First-principles data

At the HSE06 level, Ir4Cr (space group I4/m, No. 87) (remark: doubtful: it includes the strain energy of another functional's geometry) shows a formation energy of 0.13 eV per atom.
According to r2SCAN, BiAgSb2Te4 (space group I4/mmm, No. 139) has a formation energy of -0.04 eV per atom.
According to LDA, Zr12C6As2PSe3 (space group P-62m, No. 189) (remark: doubtful: it includes the strain energy of another functional's geometry) has a formation energy of -1.22 eV per atom.
According to r2SCAN, In2S3 (space group P21/m, No. 11) (remark: doubtful: it includes the strain energy of another functional's geometry) has a formation energy of -0.75 eV per atom. Experimentally, In2S3 (I41/amd) has a formation enthalpy of -355.8 kJ/mol (298 K).
According to PBEsol, RuMo2V3 (space group Cmmm, No. 65) has a formation energy of -0.23 eV per atom.
At the LDA level, ZnSbI (space group Cmcm, No. 63) (remark: doubtful: it includes the strain energy of another functional's geometry) shows a formation energy of -0.41 eV per atom.
At the WC level, Hf2ZrVMn2Si4 (space group Cm) (remark: doubtful: it includes the strain energy of another functional's geometry) shows a formation energy of -0.66 eV per atom.
At the HSE06 level, Rh2ZrSc (space group Fm-3m, No. 225) (remark: doubtful: it includes the strain energy of another functional's geometry) shows a formation energy of -1.09 eV per atom.
According to RPA@r2SCAN, Sn2Sr2Se3S (space group Cm, No. 8) has a formation energy of -1.43 eV per atom.
According to r2SCAN+rVV10, GaNiZr4 (space group P4/mcc, No. 124) has a formation energy of -0.40 eV per atom.
According to r2SCAN, AgRbO2 (space group Cmcm, No. 63) has a formation energy of -0.80 eV per atom.
According to r2SCAN+D3(BJ), a 2D form of MoWSe2Te2 (space group Cm, No. 8) (1L nanosheet) has a formation energy of -0.34 eV per atom.
According to PET-OMat-S (machine-learned potential), PtTi2Zr3 (space group Cmmm, No. 65) has a formation energy of -0.33 eV per atom.
According to AM05, Sn2La2Sr (space group P4/mbm, No. 127) has a formation energy of -0.67 eV per atom.
At the r2SCAN level, In2Au2La (space group I4/mmm, No. 139) shows a formation energy of -0.71 eV per atom.
At the r2SCAN+D4 level, ZnSr2O2I2 (space group I4/mmm, No. 139) (remark: doubtful: it includes the strain energy of another functional's geometry) shows a formation energy of -2.30 eV per atom.